Calculated properties

With DFT (PBEsol), we obtain for a neutral Zn vacancy in ZnPd3Ca2 (space group R-3m) (24-atom simulation cell) a density of states within about 0.4 eV of the Fermi energy of 0.376 states/eV per atom.
Calculations on substitutional Al on the Mn site in Ruddlesden–Popper Mn2Ca3O7 (space group Cmc2_1) (Al doping level: 25%) with PBEsol+DMFT (remark: not the ground state) yield a long-time d-shell moment in the paramagnet (maximum over sites) of 2.895 Bohr magnetons and a largest instantaneous d-electron local moment of 3.116 Bohr magnetons.
Calculations on substitutional Al on the Pt site in Ag3Pt (space group Pm-3m) (on 1 of 8 sublattice sites) with vdW-DF2 yield a density of states within about 0.4 eV of the Fermi energy of 0.267 states/eV per atom.
Calculations on the (100) surface of Mg3ZnO4 (space group Imm2) (8.7 Å film) with vdW-DF-C09 (remark: doubtful: it includes the strain energy of another functional's geometry) yield an E_surf of 1.49 J m-2.
With HISS, we obtain for a (101) slab of NiNb4P (space group P4/mcc) (5.8 Å thick film) a density of states within about 0.2 eV of the Fermi energy of 0.735 states/eV per atom.
With DFT (PBEsol), we obtain for substitutional Zn on the Al site in Al2NiPtCo4 (space group C2/m) (on 1 of 8 sublattice sites) a density of states within about 0.4 eV of the Fermi energy of 1.105 states/eV per atom, a spin polarization near E_F of -54.10 %, a total spin moment per cell of 23.12 Bohr magnetons and a maximum local spin moment of 1.416 Bohr magnetons.
With r²SCAN+D4, we obtain for a (001) slab of LaCa2SbO6 (space group P2_1/c) (12.3 Å thick film) (remark: doubtful: the cells may differ in a second way, such as a distortion that only some of them made, so their differences needn't come from the stated change) an E_surf of 1.57 J m-2.
With r²SCAN+D3(BJ)-ATM, we obtain for the (110) surface of Sc3Rh2Ag (space group P4/mmm) (4.5 Å film) an E_surf of 1.57 J m-2.
With DFT (r2SCAN), we obtain for PdLa4SeS2 (space group P2/m) a density of states within about 0.4 eV of the Fermi energy of 0.591 states/eV per atom.
Calculations on substitutional Sn on the Se site (site 1 of 2) in 2H epsilon-GaSe (on 1 of 16 sublattice sites) with HSE06+D3(BJ) (remark: doubtful: it includes the strain energy of another functional's geometry) yield a ΔE_sub of 3.56 eV.
With DFT (r2SCAN), we obtain for the (11-20) surface of HfZrCTe (space group P-3m1) (7.0 Å film) an electron work function of 3.96 eV.
Calculations on GaTi4C2S (space group P-6m2) with PET-OMAD-S (machine-learned potential) yield a lowest Γ-point phonon frequency excluding acoustic modes (imaginary reported as negative) of 103.6 cm^-1.
With MACE-MPA-0 (machine-learned potential), we obtain for a neutral S vacancy (site 2 of 4) in LiMoS2 (space group P-1) (32-atom cell, from the pure elements) a formation enthalpy of 3.09 eV.
With r²SCAN+rVV10, we obtain for a (100) slab of RhZnYGe2 (space group I-4m2) (4.0 Å thick film) a calculated energy gap of 0.00 eV.
Calculations on neutral Ni on the Cu site in Cu3NiMg2 (space group R-3m) (24-atom simulation cell) with HSE03 yield a density of states within about 0.4 eV of the Fermi energy of 0.325 states/eV per atom.
Calculations on a (100) slab of AlGaAu2Ba (space group P4/nmm) (6.9 Å thick film) with DFT (r2SCAN) yield an E_surf of 0.76 J m-2.
With WC, we obtain for substitutional As on the Ge site in Y4SiGeS2 (space group I-4m2) (on 1 of 4 sublattice sites) (remark: doubtful: it includes the strain energy of another functional's geometry) a ΔE_sub of -1.58 eV.
Calculations on a (110) slab of Pd2PtFe3 (space group Pmmm) (6.5 Å thick film) with DFT (PBEsol) yield an E_surf of 2.03 J m-2.
Calculations on Ra2Sn (space group Fm-3m) with LDA+SOC yield a density of states within about 0.2 eV of the Fermi energy of 0.370 states/eV per atom and an average v_F of 1.910 10⁵ m/s.
With mBEEF, we obtain for Ni2B2ClF9 (space group P1) (far configuration) (remark: not the ground state) a total spin moment per cell of 8 Bohr magnetons and a maximum local spin moment of 1.804 Bohr magnetons.
Calculations on NbRbCl6 (space group R-3) with PET-OMAD-S (machine-learned potential) yield a cell volume per atom of 27.7 Å^3/atom.
With vdW-DF2, we obtain for NiCaO3 (space group I4/mcm) (remark: doubtful: it includes the strain energy of another functional's geometry) an E_f of -1.89 eV atom⁻¹.
With HISS, we obtain for a (001) thin film of Sn6Fe4Y (approximately 9 Å thick, indexed in the unit cell of the ordered structure) a calculated energy gap of 0.00 eV.
Calculations on Pd4Pt2AlIn (space group I4/mmm) with DFT (r2SCAN) yield a B_0 of 191 GPa.